Simulation summary

- wurtzite BeO (P63mc), substitutional B on the Be site (B_Be), trigonal C_3v center, charge q = +1: PBEsol at r2SCAN's lattice mean distance from B to 4 O neighbours (for the defect's B) 1.509 Å